| formula | space group | functional | result | expt. |
|---|---|---|---|---|
| ZnMo3Si5 | I4mm | r²SCAN | density 6.66 g/cm³; cohesive energy 4.91 eV/atom; states at Fermi level 0.626 per eV per atom | - |
| CuCo20Ca2B6 | Fm-3m | r²SCAN | density 7.64 g/cm³; energy above competing phases 159 meV/atom; cohesive energy 4.83 eV/atom; states at Fermi level 0.80 per eV per atom | - |
| Cr4O5F2 | P-1 | r²SCAN+U+rVV10 | density 4.84 g/cm³; energy above competing phases 71 meV/atom | - |
| HfZnMgO4 | P4122 | r²SCAN+rVV10 | density 6.85 g/cm³; energy above competing phases 49 meV/atom; cohesive energy 6.03 eV/atom | - |
| Cd4Te2SeS | Pm | r²SCAN+rVV10 | density 5.55 g/cm³; energy above competing phases 36 meV/atom; cohesive energy 2.61 eV/atom | - |
| RaCN2 | R-3m | r²SCAN+rVV10 | density 5.07 g/cm³; energy above competing phases 19 meV/atom; cohesive energy 5.61 eV/atom | - |
| Cu2WO4 | C2/c | r²SCAN+U+rVV10 | density 7.33 g/cm³; energy above competing phases 38 meV/atom | - |
| CoZnNa2O4 | P2/c | r²SCAN | density 4.85 g/cm³; energy above competing phases -2 meV/atom; cohesive energy 3.98 eV/atom | - |
| MnN | I4/mmm | r²SCAN | density 5.63 g/cm³; energy above competing phases 101 meV/atom; cohesive energy 4.50 eV/atom; states at Fermi level 0.29 per eV per atom | - |
| Zr7N9 | P-31m | r²SCAN | density 5.88 g/cm³; energy above competing phases 99 meV/atom; cohesive energy 6.90 eV/atom; states at Fermi level 0.15 per eV per atom | - |
| Fe21Ge4BAs3 | P-3m1 | r²SCAN | density 7.87 g/cm³; energy above competing phases 88 meV/atom; cohesive energy 4.43 eV/atom; states at Fermi level 0.51 per eV per atom | - |
| Sc6WN8 | R-3m | r²SCAN | density 5.10 g/cm³; energy above competing phases 66 meV/atom; cohesive energy 6.46 eV/atom | - |
| HfPbCa2Si2O10 | P-1 | r²SCAN | density 5.50 g/cm³; energy above competing phases 4 meV/atom; cohesive energy 6.13 eV/atom | - |
| Ba20OTe19 | P-1 | r²SCAN | density 4.92 g/cm³; energy above competing phases 35 meV/atom; cohesive energy 4.29 eV/atom | - |
| hexagonal close-packed Ni | - | r²SCAN | density 9.24 g/cm³; energy above competing phases 47 meV/atom; cohesive energy 4.61 eV/atom; states at Fermi level 1.53 per eV per atom | Ni (Fm-3m): cohesive energy 4.46 eV per atom (heat of atomization); Ni (cubic close-packed, Fm-3m): density 8.902 g/cm³ (298 K) |
| Sc2As | P4/nmm | r²SCAN | density 4.59 g/cm³; energy above competing phases 2 meV/atom; cohesive energy 4.75 eV/atom; states at Fermi level 0.59 per eV per atom | - |